NaBiTe2 (No. 227) by HSE06 with spin-orbit coupling → calculated VBM–CBM gap 0.93 eV
Bi3NbO7 (No. 20) by HSE06 hybrid DFT → mean atomic volume 14.8 Å³/atom
Ni5GaAs (P4/mmm) by r2SCAN meta-GGA → B0 190 GPa
LaO(O2) (Cmcm) by r2SCAN meta-GGA → B0 98 GPa
Rb2NaLiYb4I12 (No. 12) by HSE06 hybrid DFT → calculated VBM–CBM gap 3.29 eV
NiTeO3 (nickel tellurite) (No. 173) by r2SCAN+U → mean atomic volume 14.2 Å³/atom
Nb2N3 (No. 62), (100) surface by DFT-LDA → surface energy 2.17 J m-2
NbIr3Zn2 (No. 166), no spin by r2SCAN meta-GGA → mean atomic volume 14.6 Å³/atom
CuIr2O6 (No. 65) by r2SCAN meta-GGA → shear modulus 89 GPa, modulus of elasticity 237 GPa
Cu7HgTeI7 (No. 160) by HSE06 hybrid DFT → calculated VBM–CBM gap 1.17 eV
ZrOs2Si2 (No. 139) by r2SCAN meta-GGA → net magnetic moment μ 0.00 μB/atom
LaAlSi2 (P-3m1), (01-11) surface by r2SCAN meta-GGA → surface energy 0.86 J m-2
ThCdAs2 (No. 156) by HSE06 hybrid DFT → calculated Eg (direct) 1.79 eV
Y6ZrTe7 (R-3) by r2SCAN+rVV10 → theoretical density 6.34 g/cm3, energy relative to competing phases 119 meV per atom, cohesion energy 4.95 eV/atom, electronic density of states at the Fermi level N(EF) 0.58 per eV per atom
Ba8Bi3AsSe2 (No. 1) by r2SCAN meta-GGA → theoretical density 5.86 g/cm3, energy relative to competing phases 11 meV per atom, cohesion energy 3.76 eV/atom
Gd2O3 (gadolinia) (No. 166) by r2SCAN meta-GGA → theoretical density 8.46 g/cm3, energy relative to competing phases 92 meV per atom, cohesion energy 6.94 eV/atom [expt.: Gd2O3 (phase not stated): density = 7.41 g/cm³ (theoretical density)]
Cu2Cd4ZnInS8 (No. 111) by r2SCAN meta-GGA → net magnetic moment μ 0.00 μB/atom
Mg2Cu (No. 70), (115) surface by r2SCAN meta-GGA → work function 3.89 eV
OsAlSb (No. 64), (310) surface by r2SCAN+rVV10 → work function 4.39 eV
TmRu (No. 221), (110) surface by r2SCAN meta-GGA → surface energy 1.84 J m-2
Nb2PtTe6 (No. 12), (20-1) surface by r2SCAN+D4 → work function 4.74 eV
Ge6Si3P4S12 (No. 215) by r2SCAN meta-GGA → net magnetic moment μ 0.00 μB/atom
AlGeTaO6 (No. 60), (021) surface by r2SCAN meta-GGA → ionisation energy 7.13 eV
Mg4Cd4Zn7GeSe16 (No. 1) by HSEsol → calculated VBM–CBM gap 1.26 eV